manganese aluminum (MnAl) [#141] by r2SCAN -> quadrupole coupling size (Al) 4.74 MHz, highest NQR line (Al) 1.42 MHz
NiGaTeO₆ [#163] by r2SCAN+U -> quadrupole coupling size (O) 6.38 MHz, highest NQR line (O) 1.71 MHz
C16H12BrNO2 [P-1] by r2SCAN+rVV10 -> quadrupole coupling size (Br) 616 MHz, highest NQR line (Br) 308 MHz
Sr₂Ni₄InAs₃ [#115] by r2SCAN -> quadrupole coupling size (In) 262 MHz, highest NQR line (In) 43.7 MHz
LaGaPoO₆ [#163] by r2SCAN -> quadrupole coupling size (Ga) 3.72 MHz, highest NQR line (Ga) 1.86 MHz, field gradient Vzz (Po) 6.64 ×10²¹ V/m², field gradient's asymmetry (Po) 0.00, field gradient Vzz (O) 10.4 ×10²¹ V/m², field gradient's asymmetry (O) 0.62
C₈H₂₁NO₄S [#2] by r2SCAN+rVV10 -> quadrupole coupling size (S) 8.85 MHz, highest NQR line (S) 4.44 MHz
SrBi2Sb [P4/mmm] by r2SCAN+rVV10 -> quadrupole coupling size (Bi) 513 MHz, highest NQR line (Bi) 85.4 MHz, field gradient Vzz (Sb) 30.7 ×10²¹ V/m², field gradient's asymmetry (Sb) 0.00, quadrupole coupling size (Sb) 403 MHz, highest NQR line (Sb) 121 MHz
CaLaZn10 [Pmmm] by r2SCAN -> quadrupole coupling size (La) 5.26 MHz, highest NQR line (La) 1.04 MHz
MgAs₂ [#98] by r2SCAN -> quadrupole coupling size (As) 192 MHz, highest NQR line (As) 101 MHz
Mn₂ZnN [#12] by r2SCAN -> quadrupole coupling size (Zn) 13.9 MHz, highest NQR line (Zn) 4.06 MHz, field gradient Vzz (N) 1.08 ×10²¹ V/m², field gradient's asymmetry (N) 0.31, quadrupole coupling size (N) 0.534 MHz, highest NQR line (N) 0.441 MHz
MgRuB₂ [#62] by r2SCAN -> quadrupole coupling size (Ru) 70.5 MHz, highest NQR line (Ru) 21.0 MHz, field gradient Vzz (B) -0.82 ×10²¹ V/m², field gradient's asymmetry (B) 0.47, quadrupole coupling size (B) 0.802 MHz, highest NQR line (B) 0.416 MHz
magnesium germanium phosphide (MgGeP₂) [#115] by r2SCAN -> quadrupole coupling size (Ge) 3.58 MHz, highest NQR line (Ge) 0.596 MHz, field gradient Vzz (P) -11.8 ×10²¹ V/m², field gradient's asymmetry (P) 0.66
Ti₆V₂Mo [#2] by r2SCAN -> quadrupole coupling size (Mo) 5.26 MHz, highest NQR line (Mo) 1.47 MHz
CsRbP₃ [#69] by r2SCAN+rVV10 -> quadrupole coupling size (Rb) 12.6 MHz, highest NQR line (Rb) 6.38 MHz
Hf3PdAu2Al3 [P-62m] by r2SCAN -> quadrupole coupling size (Pd) 66.6 MHz, highest NQR line (Pd) 20.0 MHz, field gradient Vzz (Al) 0.65 ×10²¹ V/m², field gradient's asymmetry (Al) 0.37, quadrupole coupling size (Al) 2.29 MHz, highest NQR line (Al) 0.671 MHz
Ni₆Ge₂As [#189] by r2SCAN -> quadrupole coupling size (As) 23.2 MHz, highest NQR line (As) 11.6 MHz